{"formula": "Mn4SeTe3", "sg": "Pmm2", "case": "+5.4% shear strain between [100] and [001]", "xc": "rev-vdW-DF2", "average nearest-neighbor distance ⟨dNN⟩ [Å]": 2.579, "shortest Te–X distance (X in the first shell) [Å]": 2.643, "distance from tellurium to the furthest atom in its first coordination sphere [Å]": 2.661}
{"formula": "karrooite (MgTi2O5)", "case": "+1.5% biaxial strain parallel to (001), zero out-of-plane strain", "xc": "GGA-PBE", "average nearest-neighbor distance ⟨dNN⟩ [Å]": 1.919, "shortest O–X distance (X in the first shell) [Å]": 1.827, "distance from oxygen to the furthest atom in its first coordination sphere [Å]": 2.098}
{"formula": "Ba3C", "sg": "P63/mcm", "case": "+1% biaxial strain parallel to (0001), zero out-of-plane strain", "xc": "GGA-PBE", "average nearest-neighbor distance ⟨dNN⟩ [Å]": 2.819, "shortest Ba–X distance (X in the first shell) [Å]": 2.819, "distance from barium to the furthest atom in its first coordination sphere [Å]": 2.819}
{"formula": "BiInSe3", "case": "2D form, under an in-plane biaxial strain of -0.8%", "xc": "GGA-PBE", "average nearest-neighbor distance ⟨dNN⟩ [Å]": 2.813, "vertical distance between the top and bottom atoms [Å]": 6.771, "shortest In–X distance (X in the first shell) [Å]": 2.694, "distance from indium to the furthest atom in its first coordination sphere [Å]": 2.974}
{"formula": "Rb3BrI2", "sg": "P-3m1", "case": "on the lattice of K3BrI2", "xc": "GGA-PBE", "average nearest-neighbor distance ⟨dNN⟩ [Å]": 3.477, "average Rb-site bond length (6 nearest neighbors) [Å]": 3.505}
{"formula": "Ni3GeSi", "sg": "Cmcm", "case": "+3% shear strain between [001] and [100]", "xc": "GGA-PBEsol", "average nearest-neighbor distance ⟨dNN⟩ [Å]": 2.310, "shortest Ni–X distance (X in the first shell) [Å]": 2.291, "distance from nickel to the furthest atom in its first coordination sphere [Å]": 2.644}
{"formula": "BaLaTi2O6", "sg": "Fm-3m", "case": "[001], [110] shear strain component = +2.25%", "xc": "DFT-LDA", "average nearest-neighbor distance ⟨dNN⟩ [Å]": 2.108, "shortest La–X distance (X in the first shell) [Å]": 2.738, "distance from lanthanum to the furthest atom in its first coordination sphere [Å]": 2.782}
{"formula": "GeTe", "case": "2D form, under an in-plane biaxial strain of -1.5%", "xc": "GGA-PBEsol", "average nearest-neighbor distance ⟨dNN⟩ [Å]": 2.702, "vertical distance between the top and bottom atoms [Å]": 3.084, "shortest Ge–X distance (X in the first shell) [Å]": 2.702, "distance from germanium to the furthest atom in its first coordination sphere [Å]": 3.034}
{"formula": "W3SnS7Se", "sg": "P3m1", "case": "lattice parameters set to W3VS7Se values", "xc": "rev-vdW-DF2", "average nearest-neighbor distance ⟨dNN⟩ [Å]": 2.452, "average Sn-site bond length (6 nearest neighbors) [Å]": 2.522}
{"formula": "Ti3SiSe8", "sg": "C2/m", "case": "-2.4% biaxial strain parallel to (100), zero out-of-plane strain", "xc": "GGA-PBEsol", "average nearest-neighbor distance ⟨dNN⟩ [Å]": 2.455, "shortest Ti–X distance (X in the first shell) [Å]": 2.447, "distance from titanium to the furthest atom in its first coordination sphere [Å]": 2.523}
{"formula": "Ta2W3CN4", "sg": "I4/mmm", "case": "lattice parameters set to Ta2Nb3CN4 values", "xc": "GGA-PBEsol", "average nearest-neighbor distance ⟨dNN⟩ [Å]": 2.157, "average W-site bond length (6 nearest neighbors) [Å]": 2.191}
{"formula": "BiInSb2Te6", "case": "2D form, under an in-plane biaxial strain of +2.4%", "xc": "GGA-PBEsol", "average nearest-neighbor distance ⟨dNN⟩ [Å]": 2.992, "vertical distance between the top and bottom atoms [Å]": 7.142, "shortest Bi–X distance (X in the first shell) [Å]": 3.007, "distance from bismuth to the furthest atom in its first coordination sphere [Å]": 3.248}